Td-WSe2 (space group Pmn21) was studied in optB88-vdW, where its ΔE relative to 2H equals 79.46 meV per atom.
Within LDA, MoTe2 (space group P63mc, No. 186) (remark: doubtful: it includes the strain energy of another functional's geometry) is found to have a ΔE relative to 2H of 10.76 meV per atom.